crystal  space group  system  functional  remark  transition-state solution energy of Au, highest saddle, vs. elemental bulk Au [eV]
TaN  No. 189  Auᵢ diffusion  RPBE on r2SCAN geometries  not checked against measurements; may not be converged with the cell's size  12.16